Simulation summary

Compound & Symmetry & Theory & Volume per atom [Å3/atom] \\
\hline
Ni$_6$InPdSn$_3$Sb & Pmm2, #25 & vdW-DF2 & 19 \\
Mg4ZnSSe4 & P1 & DFT-LDA & 25 \\